ScCoAl5 (P4/mmm, No. 123) was studied in r²SCAN-L, where its density of states within about 0.2 eV of the Fermi level equals 0.316 states/eV per atom.
PbZnSeTe (Cc, No. 9) was studied in hybrid DFT (HSE06) (remark: doubtful: this method may have relaxed the cell to another structure than the given one), where its volume equals 30.6 Å³/atom.
Within DFT (LDA), Au2AgCoIn2 (C2, No. 5) (remark: not the ground state; doubtful: it includes the strain energy of another functional's geometry) is found to have an energy of formation of 0.07 eV/atom.
Within DFT (r2SCAN), Ti3Si (Pmmn) is found to have a density of 4.616 g/cm³, a mean distance to the nearest neighbour of 2.680 Å, a lattice constant a of 4.476 Å, a lattice constant b of 5.396 Å, a lattice constant c of 5.115 Å and a mean distance from the Si site to its 12 nearest neighbours of 2.786 Å.
Zr3Ru2NbN6 (P3m1, No. 156) was studied in r²SCAN+SOC, where its density of states within about 0.4 eV of the Fermi level equals 0.232 states/eV per atom.
Pt4Au (C2/m, No. 12) was studied in DFT (LDA), where its density of states within about 0.2 eV of the Fermi level equals 1.412 states/eV per atom.
Within SCAN, Ti2NbAl9 (P-3m1, No. 164) (remark: doubtful: it includes the strain energy of another functional's geometry) is found to have an energy of formation of -0.37 eV/atom.
Within MACE-MPA-0 (machine-learned potential), Co9Cu2Pd (Immm) is found to have a shear modulus (Hill average) of 87.81 GPa, a Young's modulus (Hill average) of 226.6 GPa, a highest zone-centre vibration of the computed cell of 231.0 cm⁻¹, an energy of mixing from Co3Pd and Co3Cu in the I4/mmm structure of 5.798 meV/atom, a Poisson's ratio (Hill average) of 0.290 and a longitudinal speed of sound in a polycrystal of 5.699 km/s.
HfSn2Se6 (P-3m1, No. 164) was studied in vdW-DF3-opt2, where its volume equals 25.8 Å³/atom.
Sn2Mn2S3Te (Pm, No. 6) was studied in hybrid DFT (HSE06), where its calculated smallest direct gap equals 1.860 eV and its largest spin moment on one atom equals 4.409 μB.
Within hybrid DFT (HSE06), Y2Fe2CSi2 (C2/m) (at 6 GPa) is found to have a density of states within about 0.2 eV of the Fermi level of 0.268 states/eV per atom.
Within DFT (r2SCAN), Sn3GeS2Se6 (P3m1) (-0.8% biaxial strain in the (0001) plane) is found to have a calculated smallest direct gap of 0.662 eV.
Within r²SCAN+D3(BJ)-ATM, Fr5CuO2Te (P4/mmm, No. 123) is found to have an energy of formation of -1.13 eV/atom.
Within DFT (LDA), BaBiO3 (P-1, No. 2) is found to have a density of states within about 0.4 eV of the Fermi level of 0.084 states/eV per atom.
Cs5AgCl4 (I4/mmm, No. 139) (keeping the Cs5AgBr4 lattice) was studied in DFT (r2SCAN), where its mean distance to the nearest neighbour equals 3.588 Å and its mean distance from the Cl site to its 6 nearest neighbours equals 3.664 Å.
γ′-Ni3Al (Pm-3m, No. 221) (uniaxially strained by -1% along [001]) was studied in PET-OMat-S (machine-learned potential), where its lowest optical phonon at the zone centre (negative if imaginary) equals 205.1 cm⁻¹.